DFT results

Compound & Space group & Functional & Remark & Formation energy from the elements [eV atom⁻¹] \\
\hline
V$_{2}$Pt$_{2}$S$_{6}$TeSe & Cm, no. 8 & HSE06 & doubtful: it includes the strain energy of another functional's geometry & -0.65 \\